zirconium(IV) telluride [#166], -2.4% uniaxial strain along [11-20]
functional: rVV10
average DOS within approximately ±0.2 eV of the Fermi level: 0.319 states/eV per atom
⟨v$_F$⟩: 4.802 10⁵ m/s
total energy per atom referenced to zero strain: 3.183 meV atom⁻¹
applied uniaxial stress (σ > 0 for tension): -1.358 GPa

germanium carbide [#166]
functional: PBEsol on HSE06 bands with spin–orbit coupling
remark: doubtful
μ$_p$ (∥ strained plane, avg., 300 K): 449.5 cm² V⁻¹ s⁻¹
hole mobility perpendicular to the strained plane at 300 K: 787.3 cm² V⁻¹ s⁻¹